Calculated properties

GeN2OSi (P1); LMBJ; calculated minimum direct band gap 5.371 eV
ordered PtSi1.5Ge0.5 (Pm); r2SCAN; D_calc 9.233 g/cm3; average nearest-neighbor distance 2.401 angstrom; a 5.656 angstrom; b 2.854 angstrom; c-axis length 6.095 angstrom; conventional unit-cell parameter β 90.93 °